Within r²SCAN, tungsten trisulfide (space group #130) is found to have a theoretical density of 4.617 g/cm3, an average distance from each atom to its closest neighbor of 2.199 Å, a lattice constant a of 5.814 Å, a unit-cell edge length c of 11.92 Å and a mean first-shell distance ⟨R⟩ for the S site of 2.272 Å.

HgZnSeTe (space group #156) was studied in PET-OMAD-S+D3(BJ) (machine-learned potential), where its lowest zone-center optical phonon frequency (negative if imaginary) equals 14.27 cm⁻¹.

Within PBEsol, Sc2AgTiN4 (space group P-6m2) is found to have a formation energy per atom of -1.2 eV/atom.

Within AM05, ZnCdSn<sub>2</sub>O<sub>6</sub> (zinc cadmium tin oxide) (space group #146) is found to have an orientationally averaged effective hole mass (harmonic average) of 2.549 m₀.

V<sub>3</sub>O<sub>4</sub> (vanadium oxide) (space group #227) (at the lattice parameters of Fe<sub>3</sub>O<sub>4</sub>) was studied in PBE, where its average distance from each atom to its closest neighbor equals 1.947 Å and its mean first-shell distance ⟨R⟩ for the V site equals 2.015 Å.

SbNbTe<sub>4</sub> (space group #187) (external pressure of 2 GPa) was studied in r²SCAN, where its electronic density of states near the Fermi level (within about 0.2 eV) equals 0.818 states/eV per atom.

An isolated sheet of Mo<sub>2</sub>Nb<sub>2</sub>Se<sub>3</sub>Te<sub>5</sub> was studied in PBEsol (remark: doubtful), where its work function Φ equals 4.8 eV.

MnVAsSb (space group #156) (external pressure of 2 GPa) was studied in PBEsol, where its electronic density of states near the Fermi level (within about 0.2 eV) equals 0.793 states/eV per atom, its Fermi velocity averaged over the Fermi surface equals 2.222 10⁵ m/s, its spin polarisation in the vicinity of the Fermi level equals -13.29 % and its max. atomic spin moment m<sub>s</sub> equals 2.554 μB.

Within PBE, KYAg<sub>8</sub> intermetallic (space group #12) (-4.5% biaxial (001) strain at constant perpendicular cell length) is found to have an average distance from each atom to its closest neighbor of 2.775 Å, a distance from yttrium to the closest atom in its first coordination shell of 2.999 Å and a maximum first-shell Y–neighbour separation r<sub>max</sub> of 3.821 Å.

Within r²SCAN, indium arsenide (space group #194) is found to have an electronic density of states near the Fermi level (within about 0.2 eV) of 0.353 states/eV per atom, a Fermi velocity averaged over the Fermi surface of 7.304 10⁵ m/s and a ΔE relative to the WZ phase of 281.8 meV/atom.

CaAl<sub>2</sub>HfO<sub>6</sub> (calcium aluminum hafnium oxide) (space group #44) (ε_[100] = +2.4%, uniaxial) was studied in PBEsol, where its V/N equals 10 A^3/atom.

Within rigid-ion Morse (force field), BaAl<sub>2</sub>TiO<sub>6</sub> (barium aluminum titanium oxide) (space group #123) (remark: without LO-TO splitting) is found to have a highest-frequency Γ mode without LO–TO splitting of 856 cm⁻¹.

Within r²SCAN, RhCuAl intermetallic (space group #156) is found to have a N(E<sub>F</sub>) of 0.418 states/eV per atom and a Fermi velocity averaged over the Fermi surface of 5.935 10⁵ m/s.

Within PBEsol, HfTiN2 (space group P4/mmm) (-1.6% uniaxial strain along [110]) is found to have an average lateral strain of 0.242 %.

Within PW91, CdMn<sub>2</sub>ZnTe<sub>4</sub> (cadmium manganese zinc telluride) (space group #160) (ε_[11-20] = +0.8%, uniaxial) is found to have an orientationally averaged effective hole mass (harmonic average) of 0.204 m₀ and a max. atomic spin moment m<sub>s</sub> of 4.716 μB.

Fe4CoNi2 (space group R-3m) was studied in SCAN (remark: doubtful: it includes the strain energy of another functional's geometry), where its formation energy per atom equals -0.1 eV/atom.